1. triclinic Re2V4Si4O25 [P-1, No. 2]: r2SCAN+rVV10 magnetic moment 0.00 μ_B/atom
2. trigonal manganese ditelluride [P-3m1, No. 164]: r2SCAN+rVV10 magnetic moment 1.05 μ_B/atom
3. rhombohedral N3H12KSn4F12 [R3, No. 146]: DFT (r2SCAN) magnetic moment 0.00 μ_B/atom
4. tetragonal Co4Ge [I4/m, No. 87]: DFT (r2SCAN) magnetic moment 1.34 μ_B/atom
5. tetragonal ordered Mg0.2Cd0.8O [I-4, No. 82]: hybrid DFT (HSE06) magnetic moment 0.00 μ_B/atom
6. trigonal Pt2Ta [P-3m1, No. 164]: DFT (r2SCAN) magnetic moment 0.00 μ_B/atom
7. orthorhombic PbCaGe [Cmcm, No. 63]: DFT (r2SCAN) magnetic moment 0.00 μ_B/atom
8. orthorhombic Nb2Ba2TeO10 [Pbca, No. 61]: DFT (r2SCAN) magnetic moment 0.00 μ_B/atom
9. Y3Ag2Al7 [R-3m]: DFT (r2SCAN) magnetic moment 0.00 μ_B/atom
10. HgMo3Te6 [R3m]: r2SCAN+rVV10 magnetic moment 0.00 μ_B/atom
11. monoclinic Ga2Ge2O7 [P21/c, No. 14]: r2SCANh magnetic moment 0.00 μ_B/atom
12. LaSc18Hf5N24 [P-3m1]: DFT (r2SCAN) magnetic moment 0.00 μ_B/atom